Computed values

Hf at the Sc position (next to 2 In and 10 Sc) in Sc7In (Fm-3m, No. 225) (1 in every 28 substituted) was studied in HSE06 (remark: doubtful: the average over energy may be far from the value at the Fermi level itself, and can even change the other way), where its density of states within about 0.4 eV of the Fermi energy equals 0.890 states/eV per atom. A neutral Zr monovacancy (15-fold site) in Zr10NiSnSb4 (C2, No. 5) (calculated in a cell of 32 atoms) was studied in HISS, where its density of states within about 0.4 eV of the Fermi energy equals 0.610 states/eV per atom. Within HSE06, Hf2Cr3Mn (R-3m, No. 166) is found to have a density of states within about 0.4 eV of the Fermi energy of 0.425 states/eV per atom. TiTaCu2Ge4 (P4mm) was studied in r2SCAN, where its density of states within about 0.4 eV of the Fermi energy equals 0.232 states/eV per atom. Hf substituting for Ru in CsCl-type RuSi (Pm-3m) (1 in 16) was studied in TASK, where its density of states within about 0.4 eV of the Fermi energy equals 0.325 states/eV per atom. Within r2SCAN+SOC, ZrNbB2 (C2, No. 5) is found to have a density of states within about 0.4 eV of the Fermi energy of 0.375 states/eV per atom. Within r2SCAN, Bi at the Ti position (14-fold site) in Ti2Ni (Fd-3m, No. 227) (1 in every 16 substituted) is found to have a density of states within about 0.4 eV of the Fermi energy of 1.175 states/eV per atom. Bi at the vanadium position (site 2 of 2) in ordered MoVS1.5Se2.5 (Pm, No. 6) (1 in every 4 substituted) was studied in HSE06+D3(BJ), where its density of states within about 0.4 eV of the Fermi energy equals 0.211 states/eV per atom, its spin polarization around the Fermi energy equals -13.24 % and its maximum spin magnetic moment on a single atom equals 1.324 Bohr magnetons. A neutral Sr interstitial in SrPtAl6 (P4/mmm) (32-atom cell) was studied in HSE06, where its density of states within about 0.4 eV of the Fermi energy equals 0.237 states/eV per atom. Hf12NiPd11Ga12 (P3, No. 143) was studied in HSE06, where its density of states within about 0.4 eV of the Fermi energy equals 0.257 states/eV per atom. Within optPBE-vdW, Se at the Te position in La6IrTe2 (P31m, No. 157) (1 in every 6 substituted) is found to have a density of states within about 0.4 eV of the Fermi energy of 1.090 states/eV per atom. Within HSE06, Ce at the Ti position in NiAs-type TiS (1 in every 18 substituted) is found to have a density of states within about 0.4 eV of the Fermi energy of 0.449 states/eV per atom.